{"formula": "ordered Sc₀.₈In₀.₂N", "sg": "C2/m", "case": "neutral scandium vacancy defect (site 1 of 2), supercell size: 30 atoms", "xc": "DFT (PBE)", "average outward relaxation of the first-neighbor shell around the defect [Å]": 0.157, "greatest distance moved by any host atom [Å]": 0.162}
{"formula": "orthorhombic PdSe₂", "case": "neutral selenium vacancy defect, supercell size: 24 atoms", "xc": "rVV10", "average outward relaxation of the first-neighbor shell around the defect [Å]": -0.020, "greatest distance moved by any host atom [Å]": 0.216}
{"formula": "ZnCd5Te6", "sg": "P31m", "case": "neutral Zn-on-Cd antisite (site 2 of 2), 36-atom cell", "xc": "DFT (PBEsol)", "average outward relaxation of the first-neighbor shell around the defect [Å]": -0.138, "greatest distance moved by any host atom [Å]": 0.140}
{"formula": "Sr₄SiIBr₃", "sg": "P4̄3m", "case": "neutral bromine vacancy defect, supercell size: 36 atoms", "xc": "DFT-LDA", "average outward relaxation of the first-neighbor shell around the defect [Å]": 0.563, "greatest distance moved by any host atom [Å]": 1.190}
{"formula": "Ga₄Ti₅", "sg": "P6₃/mcm", "case": "neutral titanium vacancy defect (14-fold site), supercell size: 36 atoms", "xc": "r2SCAN meta-GGA", "average outward relaxation of the first-neighbor shell around the defect [Å]": -0.012, "greatest distance moved by any host atom [Å]": 0.100}
{"formula": "Zn₂MgO₃", "sg": "P3m1", "case": "neutral oxygen vacancy defect (site 5 of 6), supercell size: 36 atoms", "xc": "DFT (PBEsol)", "average outward relaxation of the first-neighbor shell around the defect [Å]": -0.144, "greatest distance moved by any host atom [Å]": 0.205}
{"formula": "Al₂GaInP₄", "sg": "R3m", "case": "neutral gallium antisite on the phosphorus site (next to 3 Al and 1 Ga), supercell size: 32 atoms", "xc": "DFT (PBEsol)", "average outward relaxation of the first-neighbor shell around the defect [Å]": 0.098, "greatest distance moved by any host atom [Å]": 0.116}
{"formula": "GeSb₂Se₂Te₂", "sg": "R3̄m", "case": "neutral germanium antisite on the selenium site, supercell size: 28 atoms", "xc": "r2SCAN meta-GGA", "remark": "doubtful: the cells may differ in a second way, such as a distortion that only some of them made, so their differences needn't come from the stated change", "average outward relaxation of the first-neighbor shell around the defect [Å]": -0.107, "greatest distance moved by any host atom [Å]": 0.252}
{"formula": "VNbSnS₆", "sg": "Cm", "case": "neutral sulfur vacancy defect (next to 2 Sn and 1 V), supercell size: 27 atoms", "xc": "PBE+D3(BJ)", "average outward relaxation of the first-neighbor shell around the defect [Å]": 0.124, "greatest distance moved by any host atom [Å]": 0.276}
{"formula": "ordered Mg₀.₅Cd₀.₅S", "sg": "P3m1", "case": "neutral magnesium vacancy defect, supercell size: 36 atoms", "xc": "DFT (PBE)", "average outward relaxation of the first-neighbor shell around the defect [Å]": 0.085, "greatest distance moved by any host atom [Å]": 0.148}
{"formula": "AlB3N2P2", "sg": "Cm", "case": "neutral P vacancy (3-fold site), 32-atom cell", "xc": "PBE+D3(BJ)", "average outward relaxation of the first-neighbor shell around the defect [Å]": -0.130, "greatest distance moved by any host atom [Å]": 1.188}
{"formula": "W₂Nb₂Se₅Te₃", "sg": "P3m1", "case": "neutral selenium vacancy defect (site 5 of 5), supercell size: 36 atoms", "xc": "rev-vdW-DF2", "average outward relaxation of the first-neighbor shell around the defect [Å]": 0.136, "greatest distance moved by any host atom [Å]": 0.141}
{"formula": "hcp Os", "case": "neutral single vacancy, supercell size: 36 atoms", "xc": "DFT (PBEsol)", "average outward relaxation of the first-neighbor shell around the defect [Å]": -0.003, "greatest distance moved by any host atom [Å]": 0.025}
{"formula": "ordered Mg₀.₂₅Zn₀.₇₅O", "sg": "Pm3̄m", "case": "neutral zinc vacancy defect, supercell size: 32 atoms", "xc": "DFT (PBE)", "average outward relaxation of the first-neighbor shell around the defect [Å]": 0.149, "greatest distance moved by any host atom [Å]": 0.150}
{"formula": "ReMo₃S₇Te", "sg": "P3m1", "case": "neutral sulfur vacancy defect (site 5 of 7), supercell size: 36 atoms", "xc": "r2SCAN+D3(BJ)", "average outward relaxation of the first-neighbor shell around the defect [Å]": -0.023, "greatest distance moved by any host atom [Å]": 0.121}
{"formula": "Al3BN4", "sg": "P-42m", "case": "neutral Al-on-B antisite, under +2.4% of biaxial strain in the (001) plane, 32-atom cell", "xc": "DFT (PBEsol)", "average outward relaxation of the first-neighbor shell around the defect [Å]": 0.226, "greatest distance moved by any host atom [Å]": 0.226}
{"formula": "CrNbHfN₃", "sg": "P3m1", "case": "neutral nitrogen vacancy defect (next to 3 Cr), supercell size: 24 atoms", "xc": "DFT (PBE)", "remark": "doubtful: the cells may differ in a second way, such as a distortion that only some of them made, so their differences needn't come from the stated change", "average outward relaxation of the first-neighbor shell around the defect [Å]": 0.143, "greatest distance moved by any host atom [Å]": 0.300}
{"formula": "ordered Si₀.₅Ge₀.₄Sn₀.₁", "sg": "Imm2", "case": "neutral silicon vacancy defect (site 4 of 5), supercell size: 50 atoms", "xc": "r2SCAN meta-GGA", "average outward relaxation of the first-neighbor shell around the defect [Å]": -0.604, "greatest distance moved by any host atom [Å]": 2.427}
{"formula": "Zr₂CS MAX phase", "case": "neutral zirconium antisite on the carbon site, supercell size: 32 atoms", "xc": "r2SCAN meta-GGA", "average outward relaxation of the first-neighbor shell around the defect [Å]": 0.157, "greatest distance moved by any host atom [Å]": 0.387}
{"formula": "NiSe₂", "sg": "Pa3̄", "case": "neutral nickel antisite on the selenium site, supercell size: 24 atoms", "xc": "DFT (PBEsol)", "average outward relaxation of the first-neighbor shell around the defect [Å]": -0.002, "greatest distance moved by any host atom [Å]": 0.265}
{"formula": "Zn₃HgCd₂Te₆", "sg": "P3m1", "case": "neutral cadmium vacancy defect (site 2 of 2), supercell size: 36 atoms", "xc": "DFT (PBEsol)", "average outward relaxation of the first-neighbor shell around the defect [Å]": -0.345, "greatest distance moved by any host atom [Å]": 0.373}
{"formula": "cubic BAs", "case": "neutral boron vacancy defect, supercell size: 54 atoms", "xc": "DFT (PBE)", "average outward relaxation of the first-neighbor shell around the defect [Å]": -0.028, "greatest distance moved by any host atom [Å]": 0.028}
{"formula": "GaIn₂AsSb₂", "sg": "Pmn2₁", "case": "neutral indium vacancy defect (next to 3 As and 1 Sb), supercell size: 24 atoms", "xc": "DFT (PBEsol)", "average outward relaxation of the first-neighbor shell around the defect [Å]": -0.387, "greatest distance moved by any host atom [Å]": 0.736}
{"formula": "Na₆SbBi", "sg": "P6̄m2", "case": "neutral sodium vacancy defect (next to 1 Bi, 7 Na and 3 Sb), supercell size: 24 atoms", "xc": "DFT (PBEsol)", "average outward relaxation of the first-neighbor shell around the defect [Å]": -0.112, "greatest distance moved by any host atom [Å]": 0.312}